Calculated properties

* zinc-blende SiGe: HSEsol calculated widest band gap in the vicinity of the Fermi level 1.117 eV, calculated highest occupied to lowest unoccupied eigenvalue gap 1.117 eV [experiment: Si0.5Ge0.5 (alloy, amorphous): optical gap 1.43 eV (film, hydrogenated a-Si,Ge:H, about 50 at.% Ge, magnetron sputtered, Tauc plot)]